{"formula": "adsorbate-free hexagonal La2O3(0001)", "case": "surface O atom (bonded to 4 La; 0.7 Å below the adsorbate-free surface's top heavy atom) beside intact adsorbed aniline, θ = 0.83 nm⁻²", "xc": "r2SCAN ΔSCF on r2SCAN+rVV10 geometries", "remark": "its lab check passed, but had no case like this; the substrate's O line converged slowly; a little less sure, as it converged slowly", "EB(O 1s) − EB(substrate O 1s) [eV]": -0.17, "O 1s core-level shift from the substrate line (final-state part only) [eV]": 0.06}